With r2SCAN meta-GGA, we obtain for Pt migration by the interstitial mechanism in ZrC in Fm-3m a Bader charge on Pt at the saddle point of -0.54 e, a μ(Pt) at the transition state of 0 μ_B, a relaxation volume at the saddle point of 27.2 Å^3, a closest Pt-C contact in the saddle-point configuration of 1.97 Å and a closest Pt-Zr contact in the saddle-point configuration of 2.23 Å. Calculations on Pt interstitial migration in hexagonal Pd2Si in P-62m with r2SCAN meta-GGA yield a Bader charge on Pt in the most stable configuration of -1.18 e, a m_Pt, lowest-energy state of 0 μ_B, a defect-induced volume change upon relaxation, lowest-energy state of 19.0 Å^3, a shortest Pt-Si distance in the lowest-energy state of 2.36 Å and a shortest Pt-Pd distance in the lowest-energy state of 2.73 Å. With r2SCAN meta-GGA, we obtain for Pt interstitial migration in orthorhombic Ni2Si in Pnma (short axis b, intermediate axis a, long axis c) a Bader charge on Pt at the saddle point of -1.58 e, a μ(Pt) at the transition state of 0 μ_B, a relaxation volume at the saddle point of 28.2 Å^3, a closest Pt-Si contact in the saddle-point configuration of 2.19 Å and a closest Pt-Ni contact in the saddle-point configuration of 2.26 Å. Calculations on one extra Pt atom in cubic ZrN in Fm-3m (kick-out configuration on an N site) with r2SCAN meta-GGA yield a Bader charge on Pt of -1.44 e, a local magnetic moment on Pt of 0 μ_B, a defect relaxation volume of 27.7 Å^3, a shortest platinum-nitrogen distance of 2.02 Å and a shortest platinum-zirconium distance of 2.45 Å. Calculations on a surface Pt atom (bonded to H and 9 Pt; 0.1 Å above the adsorbate-free surface's top heavy atom) beside the adsorbed product of the step OH* → O* + H* (earlier: OH is adsorbed alone) on Pt(111) (clean surface) (0.94 nm⁻² coverage) with r2SCAN on r2SCAN+rVV10 geometries (remark: the program warned about the relaxation's electronic state; the product may have lower forms) yield a Q_Bader of Pt (ground state) of -0.06 e and a Q_Bader of Pt (final state, incl. core-hole charge) of -0.04 e.